DFT results

## Al2PAs (space group P1)
RPBE results
hole effective mass (harmonic mean over directions): 0.299 mₑ

## Y₂InAlO₆ (space group R3)
PBE results
remark: doubtful
hole effective mass (harmonic mean over directions): 2.229 mₑ

## In2SeS (space group P-3m1), sheet, 2 layers
LDA results
hole effective mass (harmonic mean over directions): 1.773 mₑ

## orthorhombic germanium monosulfide, nanosheet, number of layers: 2
LDA results
remark: doubtful
hole effective mass (harmonic mean over directions): 1.378 mₑ